First-principles data

Nb2AlScO8 [C222] by r²SCAN -> formation energy referenced to the I-4m2 phases of AlNbO4 and ScNbO4 15.53 meV/atom